First-principles data

Task: estimate the r2SCAN+rVV10 result for Hf(0001)/TiN(110) (rock salt structure).
Answer: interfacial spacing d 1.85 Å

Q: What does r2SCAN+rVV10 give for Ru(0001) on GaN(10−10) (wurtzite structure)?
A: The interfacial spacing d is 2.01 Å.